BeSe [F-43m], (111) surface, 20.9 Å slab, with a stepped cut in a cell of 7.31 × 7.31 Å at 60°, on one of the slab's two faces, for the Se atom 0.11 Å below the outermost atom by r2SCAN meta-GGA (remark: may depend on the slab's thickness) => Bader charge (lower of 2 distinct values) -1.62 e, Bader charge (higher of 2 distinct values) -1.61 e, minimum Se–Be separation (smallest of its 2 different values) 2.109 Å, shortest Se-Be interatomic distance, higher of 2 distinct values 2.239 Å
ZB indium phosphide, indium vacancy complexed with a sulfur-for-phosphorus substitution, in its lowest form at each charge by HSE06 hybrid DFT => defect level E(-1/-2) − E_v, hydrostatic strain with ΔV/V₀ = -1.5% 0.664 eV, defect level E(-1/-2) − E_v, hydrostatic strain with ΔV/V₀ = +1.5% 0.734 eV, ε(-1/-2) − E_VBM at -2% (001) biaxial strain, lowest-energy orientation 0.613 eV, ε(-1/-2) − E_VBM at +2% (001) biaxial strain, lowest-energy orientation 0.636 eV, defect level E(-1/-2) − E_v in the most stable orientation, uniaxially stressed along [110] to -1% strain 0.657 eV, defect level E(-1/-2) − E_v in the most stable orientation, uniaxially stressed along [110] to +1% strain 0.687 eV